Task: estimate the r²SCAN-D4//ωB97X-D3(BJ) result for gaseous Si(SiH3) (name: (silyl)silicon).
Answer: adiabatic ionization energy 7.88 eV

Q: What does r2SCAN give for InP:C (F-43m, [C] = 1.2×10²¹ cm⁻³, 6.25% of the P sublattice) (non-SOC calculation, ordered array of charge-neutral dopants, undoped r2SCAN+rVV10 cell parameters) (remark: the same calculation in HSE06 missed its lab check)?
A: The rise of the absorption edge (undoped host with as many holes in rigid bands) is 0.519 eV, the optical effective mass (undoped host with as many holes in rigid bands) is 0.540 m_e and the unscreened plasma energy (undoped host with as many holes in rigid bands) is 1.77 eV.